Computed values

compound & symmetry & case & method & remark & result \\
\hline
Al (aluminium) & Fm$\bar{3}$m, cubic & substitutional Rh on the Al site at the maximum of the generalized stacking fault energy (GSFE) curve for 1/6[11$\bar{2}$] slip on the (111) plane & PBEsol on r2SCAN geometries & not checked against measurements & segregation energy (on the site nearest the fault plane, negative if bound) 0.059 eV; segregation energy (on the lowest site near the fault, negative if bound) -0.049 eV \\
gas-phase dissociative electron attachment e⁻ + IrMeCl2 → IrCl2 + CH3⁻ & - & - & ωB97M-V//ωB97X-D3(BJ) & not checked against measurements & thermochemical threshold energy at 0 K 2.19 eV \\
Ruddlesden-Popper Sr$_{3}$Ti$_{2}$O$_{7}$ with 2 K_Sr + 2 Ta_Ti in a supercell of 2 formula units & - & lowest arrangement found, stress-free, space group C2, the ideal Ruddlesden-Popper cell's axes a ≤ b & DFT-PBEsol & the same calculation in r2SCAN+rVV10 missed its lab check; the cell is polar, so this may be a frozen ferroelectric's response & soft-mode frequency along a 29 cm-1; soft-mode frequency along b 29 cm-1; soft-mode frequency along c 152 cm-1; soft-mode share of the ionic permittivity along a 0.25; soft-mode share of the ionic permittivity along b 0.21; soft-mode share of the ionic permittivity along c 0.16 \\
CH$_{3}$N(C)CH$_{2}$CHCH$_{2}$/Ni(111) adsorption system & - & - & RPBE//rev-vdW-DF2 & the same calculation in rev-vdW-DF2 missed its lab check & formation energy (against CH4(g), NH3(g) and H2(g)) 6.66 eV \\